We ran r2SCAN meta-GGA on TaO (Pm-3m) and found that its average phonon frequency of the Ta atoms is 145 cm-1 and its average phonon frequency of the O atoms is 469 cm-1.
We ran r2SCAN+rVV10 on RbMnP (P4/nmm) and found that its average phonon frequency of the Rb atoms is 86 cm-1, its average phonon frequency of the Mn atoms is 170 cm-1 and its average phonon frequency of the P atoms is 238 cm-1.
We ran r2SCAN+rVV10 on ordered Mg₀.₅Hg₀.₅Se (P2₁/m) and found that its average phonon frequency of the Mg atoms is 200 cm-1, its average phonon frequency of the Hg atoms is 68 cm-1 and its average phonon frequency of the Se atoms is 138 cm-1.
When CrNbSe₄S (P2₁/m) is calculated with r2SCAN+rVV10, the average phonon frequency of the Cr atoms is 213 cm-1, the average phonon frequency of the Nb atoms is 202 cm-1, the average phonon frequency of the Se atoms is 152 cm-1 and the average phonon frequency of the S atoms is 290 cm-1.
When Hg₂ZnS₃ (Cmc2₁) is calculated with r2SCAN meta-GGA, the average phonon frequency of the Hg atoms is 56 cm-1, the average phonon frequency of the Zn atoms is 145 cm-1 and the average phonon frequency of the S atoms is 248 cm-1.
We ran r2SCAN meta-GGA on PdRhF₆ (R-3) and found that its DOS-weighted average phonon frequency ωav is 296 cm-1, its first-moment Debye temperature is 568 K, its widest gap in the phonon density of states is 24 cm-1, its vibrational energy at 0 K is 55.0 meV per atom and its specific heat capacity at constant volume cV (T = 298 K) is 0.509 J g⁻¹ K⁻¹.
When B1 HfN is calculated with r2SCAN meta-GGA, the average phonon frequency of the Hf atoms is 134 cm-1 and the average phonon frequency of the N atoms is 493 cm-1.
When Cu₃AsSe₃S (Cm) is calculated with r2SCAN meta-GGA, the average phonon frequency of the Cu atoms is 125 cm-1, the average phonon frequency of the As atoms is 173 cm-1, the average phonon frequency of the Se atoms is 147 cm-1 and the average phonon frequency of the S atoms is 248 cm-1.
We ran r2SCAN meta-GGA on LaBiO2Se (P21/m) and found that its average phonon frequency of the La atoms is 133 cm-1, its average phonon frequency of the Bi atoms is 95 cm-1, its average phonon frequency of the O atoms is 356 cm-1 and its average phonon frequency of the Se atoms is 108 cm-1.
When Na₃BaSr₂Sb₃ (Amm2) is calculated with r2SCAN+rVV10, the average phonon frequency of the Na atoms is 158 cm-1, the average phonon frequency of the Ba atoms is 79 cm-1, the average phonon frequency of the Sr atoms is 96 cm-1 and the average phonon frequency of the Sb atoms is 90 cm-1.
We ran r2SCAN+U on Li₂CrCl₄ (C2/m) and found that its average phonon frequency of the Li atoms is 217 cm-1, its average phonon frequency of the Cr atoms is 182 cm-1 and its average phonon frequency of the Cl atoms is 162 cm-1.
When gamma-Zn3(PO4)2 (P21/c) is calculated with r2SCAN meta-GGA, the average phonon frequency of the Zn atoms is 174 cm-1, the average phonon frequency of the P atoms is 642 cm-1 and the average phonon frequency of the O atoms is 512 cm-1.
We ran r2SCAN meta-GGA on Bi₂GeO₅ (Cm) and found that its average phonon frequency of the Bi atoms is 101 cm-1, its average phonon frequency of the Ge atoms is 284 cm-1 and its average phonon frequency of the O atoms is 418 cm-1.
When VWSe₂S₂ (P-6m2) is calculated with r2SCAN+rVV10, the average phonon frequency of the V atoms is 270 cm-1, the average phonon frequency of the W atoms is 168 cm-1, the average phonon frequency of the Se atoms is 170 cm-1 and the average phonon frequency of the S atoms is 328 cm-1.
We ran r2SCAN meta-GGA on BiCdO₃ (R3) and found that its average phonon frequency of the Bi atoms is 126 cm-1, its average phonon frequency of the Cd atoms is 121 cm-1 and its average phonon frequency of the O atoms is 356 cm-1.
We ran r2SCAN meta-GGA on pyrite-type MgSe2 (Pa-3) and found that its average phonon frequency of the Mg atoms is 220 cm-1 and its average phonon frequency of the Se atoms is 145 cm-1.
We ran r2SCAN meta-GGA on Zr₃CN₂ (Immm) and found that its average phonon frequency of the Zr atoms is 199 cm-1, its average phonon frequency of the C atoms is 559 cm-1 and its average phonon frequency of the N atoms is 458 cm-1.
We ran r2SCAN meta-GGA on MgPdF₆ (P-31c) and found that its average phonon frequency of the Mg atoms is 318 cm-1, its average phonon frequency of the Pd atoms is 282 cm-1 and its average phonon frequency of the F atoms is 335 cm-1.
When Rb₂Zn₃O₄ (C2/c) is calculated with r2SCAN meta-GGA, the average phonon frequency of the Rb atoms is 97 cm-1, the average phonon frequency of the Zn atoms is 184 cm-1 and the average phonon frequency of the O atoms is 380 cm-1.
We ran r2SCAN+rVV10 on Pb₂PdBr₆ (P2₁/c) and found that its average phonon frequency of the Pb atoms is 54 cm-1, its average phonon frequency of the Pd atoms is 147 cm-1 and its average phonon frequency of the Br atoms is 104 cm-1.
We ran r2SCAN meta-GGA on Ho₂Ti₂O₇ pyrochlore and found that its average phonon frequency of the Ho atoms is 107 cm-1, its average phonon frequency of the Ti atoms is 278 cm-1 and its average phonon frequency of the O atoms is 425 cm-1.
When Ca₃AlP₃ (Pnma) is calculated with r2SCAN meta-GGA, the average phonon frequency of the Ca atoms is 177 cm-1, the average phonon frequency of the Al atoms is 287 cm-1 and the average phonon frequency of the P atoms is 241 cm-1.
We ran r2SCAN+rVV10 on Cu2HgSnTe2Se2 (C2) and found that its average phonon frequency of the Cu atoms is 120 cm-1, its average phonon frequency of the Hg atoms is 60 cm-1, its average phonon frequency of the Sn atoms is 131 cm-1, its average phonon frequency of the Te atoms is 115 cm-1 and its average phonon frequency of the Se atoms is 149 cm-1.
When ZnTiNb₂O₈ (P2) is calculated with r2SCAN meta-GGA, the average phonon frequency of the Zn atoms is 159 cm-1, the average phonon frequency of the Ti atoms is 290 cm-1, the average phonon frequency of the Nb atoms is 242 cm-1 and the average phonon frequency of the O atoms is 438 cm-1.